AgY2NaSe4 (P2/m), uniaxial strain ∥ [010]: -2% | PBEsol (remark: without LO-TO splitting) | highest Γ-point phonon frequency 220 cm-1
GaZr2C (R-3m) | PET-MAD-S 1.6 (machine-learned potential) (remark: without LO-TO splitting) | highest Γ-point phonon frequency 569 cm-1
AlLaZnIn2 (I-4m2) | HSE06 (remark: doubtful: it includes the strain energy of another functional's geometry) | E_f -0.4 eV/atom
ZrV3S5Te3 (P3m1), lattice fixed to that of Hf3ZrS5Te3 | rVV10 (remark: without LO-TO splitting) | highest Γ-point phonon frequency 294 cm-1
ordered Ta0.5Nb0.5Pt (C2/m) | r2SCAN+SOC | density of electronic states g(E) within roughly 0.2 eV on either side of the Fermi level 0.761 states/eV per atom
K2MnCl4Br2 (I4/mmm) | rSCAN | largest atomic spin magnetic moment 3.123 Bohr magnetons
ZnBaSi3 (I-4m2) | PET-MAD-S 1.6 (machine-learned potential) | wavenumber of the lowest-lying optical phonon at the Brillouin zone centre (negative if imaginary) 113.1 cm-1
RhPdCuAl (F-43m) | PET-OMAD-S (machine-learned potential) | compression modulus 180 GPa
FeMn2Si (F-43m), lattice fixed to that of Mn2FeGe | PBEsol (remark: doubtful) | net spin moment 0.5 Bohr magnetons per atom
B2NP (Pmn2_1), external pressure of 9 GPa | r²SCAN (remark: without LO-TO splitting) | highest Γ-point phonon frequency 1031 cm-1
CuPt2Co (P4/mmm) | HSE06 | net spin moment 0.7 Bohr magnetons per atom
FeVY2O2Se4 (C2/m) | SevenNet-0 (machine-learned potential) | Voigt–Reuss–Hill shear modulus 35.36 GPa | Hill Young's modulus EH 94.16 GPa | highest zone-center phonon frequency of the computed cell 347.0 cm-1 | Poisson's ratio (Hill) 0.331 | longitudinal acoustic velocity (polycrystalline average) 4.824 km s⁻¹ | transverse elastic wave velocity in the polycrystal 2.423 km s⁻¹